Calculated properties

Q: What does r2SCAN give for arsenic incorporated on the oxygen sublattice (As_O) (2-fold site) in Sr3V2O8 (strontium orthovanadate) [R-3m, No. 166] (1 in every 16 substituted)?
A: The lattice constant a is 5.631 Å, the lattice constant c is 21.10 Å and the change in volume per atom is 5.675 %.

Q: What does MACE-MPA-0+D3(BJ) (machine-learned potential) give for Al2Si2O7 [C2/m, No. 12]?
A: The lowest optical phonon at the zone centre (negative if imaginary) is -55.46 cm⁻¹.

Q: What does PET-OMat-S (machine-learned potential) give for ordered Ga0.6Al0.4P0.4Sb0.6 [R3m, No. 160]?
A: The elastic constant C44 is 28.30 GPa, the Poisson's ratio (Hill average) is 0.256, the Vickers hardness (empirical estimate) is 4.783 GPa, the longitudinal speed of sound in a polycrystal is 4.698 km/s, the transverse speed of sound in a polycrystal is 2.692 km/s and the elastic Debye temperature is 299.7 K.

Q: What does r2SCAN+D3(BJ) give for Ti6NO2 [P-31m]?
A: The volume is 12 Å³ per atom.